Sc₄NiPd (F4̄3m) by r²SCAN -> average Bader volume per Sc atom 13.7 Å3, average Bader volume per Ni atom 28.0 Å3, average Bader volume per Pd atom 28.8 Å3
LaYZn2In2 (P-3m1) by r²SCAN -> average Bader volume per La atom 25.7 Å3, average Bader volume per Y atom 17.0 Å3, average Bader volume per Zn atom 21.6 Å3, average Bader volume per In atom 30.0 Å3
SrIr₂Sn₂ (P4/nmm) by r²SCAN -> average Bader volume per Sr atom 18.4 Å3, average Bader volume per Ir atom 26.3 Å3, average Bader volume per Sn atom 20.0 Å3
BaZn(CO₃)₂ (R3̄) by r²SCAN -> average Bader volume per Ba atom 23.9 Å3, average Bader volume per Zn atom 8.6 Å3, average Bader volume per C atom 3.4 Å3, average Bader volume per O atom 14.1 Å3